First-principles data

Calculations on a Na3AuSe2(21-31) slab (R-3c, No. 167) with r²SCAN+rVV10 (remark: may be polar) yield a surface energy σ of 0.49 J/m². Calculations on a Nb3Be3Ga2(130) slab (Cmcm, No. 63) with r²SCAN yield a surface energy σ of 2.56 J/m². With r²SCAN+rVV10, we obtain for the (10-1) surface of Li2Sn2S3 (C2/m) a surface energy σ of 0.40 J/m². With r²SCAN, we obtain for a Sc2Co3Ir(10-13) slab (P6_3/mmc, No. 194) a surface energy σ of 2.15 J/m². With r²SCAN, we obtain for an YPdAg2(111) slab (I4/mmm, No. 139) a surface energy σ of 1.25 J/m². With r²SCAN, we obtain for the (100) surface of Mg3Al4Ir(HPO4)4(PO4)4·8H2O (P1) a surface energy σ of 0.58 J/m². Calculations on an ordered Sn0.125Ge0.875(310) slab (P-43m, No. 215) with r²SCAN+rVV10 yield a surface energy σ of 1.19 J/m². With r²SCAN, we obtain for the (131) surface of TmCoGe2 (Cmcm) (no spin) a surface energy σ of 1.15 J/m². Calculations on a LiN2(20-21) slab (P6_3/mmc, No. 194) with r²SCAN+rVV10 yield a surface energy σ of 0.59 J/m². With r²SCAN, we obtain for a PbNi4O8(10-2) slab (P-1, No. 2) a surface energy σ of 0.62 J/m². With r²SCAN+rVV10, we obtain for the (110) surface of Cu2HgSnSe3S (Cm) a surface energy σ of 0.52 J/m². Calculations on the (201) surface of LaCu5Sn (Pnma) with r²SCAN yield a surface energy σ of 1.31 J/m². With r²SCAN+rVV10, we obtain for a Hg8Cd3RuTe12(111) slab (P1, No. 1) a surface energy σ of 0.35 J/m². Calculations on a LaPd2Cu(001) slab (Pnma, No. 62) with r²SCAN yield a surface energy σ of 1.22 J/m². With r²SCAN, we obtain for a Zr3Pt4Sb4(101) slab (I-42m, No. 121) a surface energy σ of 1.43 J/m². Calculations on a LaIr2In7(103) slab (I4/mmm, No. 139) with r²SCAN yield a surface energy σ of 0.95 J/m². With r²SCAN+rVV10, we obtain for a Zr3SiO8(100) slab (I-42m, No. 121) a surface energy σ of 1.74 J/m². With r²SCAN, we obtain for a ZrNbTe4(100) slab (C2/m, No. 12) a surface energy σ of 0.06 J/m². With r²SCAN, we obtain for the (110) surface of CaZn3Ga (I4mm) a surface energy σ of 1.01 J/m². Calculations on the (210) surface of Li2PtGa (F-43m) with r²SCAN yield a surface energy σ of 1.09 J/m². Calculations on an Y3Ni2Al9(031) slab (Immm, No. 71) (non-spin-polarized) with r²SCAN yield a surface energy σ of 1.47 J/m². Calculations on a La3Si(110) slab (P4_2/n, No. 86) with GGA-PBEsol yield a surface energy σ of 0.89 J/m². With r²SCAN, we obtain for an Y15ScAu16(211) slab (Fm-3m, No. 225) a surface energy σ of 1.13 J/m². Calculations on a β-K2SO4-type Rb2MoO4(111) slab with r²SCAN+rVV10 yield a surface energy σ of 0.38 J/m². Calculations on a MnFeB2(001) slab (Amm2, No. 38) with r²SCAN yield a surface energy σ of 2.55 J/m². Calculations on a Pb16Zr12Ti3OsO48(101) slab (P1, No. 1) with r²SCAN (remark: perhaps lowered by a distortion) yield a surface energy σ of 0.98 J/m². Calculations on the (001) surface of Nd2PtO4 (I4/mmm) with r²SCAN yield a surface energy σ of 1.82 J/m². Calculations on a Ta3W(114) slab (Immm, No. 71) with r²SCAN yield a surface energy σ of 3.14 J/m². With r²SCAN, we obtain for a V3AsN(130) slab (Cmcm, No. 63) a surface energy σ of 1.08 J/m². Calculations on a CuCrAs2Se6(10-1) slab (C2, No. 5) with r²SCAN+rVV10 (remark: perhaps lowered by a distortion) yield a surface energy σ of 0.36 J/m². Calculations on a Cd3SiO5(100) slab (P4/nmm, No. 129) with r²SCAN+rVV10 yield a surface energy σ of 1.26 J/m². With r²SCAN+rVV10, we obtain for a BaCu2Zn3(110) slab (Cmcm, No. 63) a surface energy σ of 0.90 J/m².